{"formula": "VSb2/4H-SiC(0001) stack", "xc": "r2SCAN", "γ_int [J/m²]": 1.51}
{"formula": "LaZn5/3C-SiC(110) stack", "xc": "r2SCAN", "γ_int [J/m²]": 2.00}
{"formula": "MoSi2/4H-SiC(000-1) stack", "xc": "r2SCAN", "γ_int [J/m²]": 2.49}
{"formula": "NbO/InAlAs2(110) stack", "xc": "r2SCAN", "γ_int [J/m²]": -0.28}
{"formula": "NbCrN on AlAs(001)", "xc": "r2SCAN", "γ_int [J/m²]": 0.61}
{"formula": "TaMoN on SiGe(110)", "xc": "r2SCAN", "γ_int [J/m²]": 0.44}
{"formula": "NiAl/Ge(100) stack", "xc": "r2SCAN", "γ_int [J/m²]": 1.24}
{"formula": "RhIn on CdTe(110)", "xc": "r2SCAN", "γ_int [J/m²]": 0.76}
{"formula": "ScSi on Cd2SeTe(001)", "xc": "r2SCAN", "γ_int [J/m²]": -0.34}
{"formula": "Nb3Pb/GaN(0001) stack", "xc": "r2SCAN", "γ_int [J/m²]": 0.22}
{"formula": "PdIn on Ge(111)", "xc": "r2SCAN", "γ_int [J/m²]": 0.70}
{"formula": "Ru2B3/Si(110) stack", "xc": "r2SCAN", "γ_int [J/m²]": 1.07}
{"formula": "WGe2 on GaAs(001)", "xc": "r2SCAN", "γ_int [J/m²]": 1.28}
{"formula": "LaPd5/4H-SiC(0001) stack", "xc": "r2SCAN", "γ_int [J/m²]": 0.89}
{"formula": "Zr/6H-SiC(000-1) stack", "xc": "r2SCAN", "γ_int [J/m²]": -1.76}
{"formula": "Sn/Si(110) stack", "xc": "r2SCAN", "γ_int [J/m²]": 0.57}
{"formula": "Pd on ZnS(110)", "xc": "r2SCAN", "γ_int [J/m²]": 0.74}
{"formula": "Ni2Ga3/6H-SiC(000-1) stack", "xc": "r2SCAN", "γ_int [J/m²]": 2.07}
{"formula": "TaPd3/BAs(001) stack", "xc": "r2SCAN", "γ_int [J/m²]": 0.91}
{"formula": "ReSi/diamond(100) stack", "xc": "r2SCAN", "γ_int [J/m²]": 3.84}
{"formula": "MoP/H-terminated diamond(111) stack", "xc": "r2SCAN", "γ_int [J/m²]": 0.62}
{"formula": "AgZn on ZnO(0001)", "xc": "r2SCAN", "γ_int [J/m²]": 1.13}
{"formula": "Pd2Si/CdS(10-10) stack", "xc": "r2SCAN", "γ_int [J/m²]": 1.14}
{"formula": "ScNi2/4H-SiC(0001) stack", "xc": "r2SCAN", "γ_int [J/m²]": 1.17}
{"formula": "ReSi/Si(110) stack", "xc": "r2SCAN", "γ_int [J/m²]": 1.27}
{"formula": "Sc5Si3 on Si(110), with segregated Se", "xc": "r2SCAN", "γ_int [J/m²]": 0.17}
{"formula": "ZrAl3 on 3C-SiC(001)", "xc": "r2SCAN", "γ_int [J/m²]": 2.29}
{"formula": "CaBi2/Si(100) stack", "xc": "r2SCAN", "γ_int [J/m²]": 0.41}
{"formula": "Ni2Si on Si(111), with segregated W", "xc": "r2SCAN", "γ_int [J/m²]": 0.68}
{"formula": "Zr3In/InP(100) stack", "xc": "r2SCAN", "γ_int [J/m²]": -0.99}
{"formula": "VPd2 on Ge(001)", "xc": "r2SCAN", "γ_int [J/m²]": 0.01}
{"formula": "Rh3Te2/GaP(100) stack", "xc": "r2SCAN", "γ_int [J/m²]": 0.34}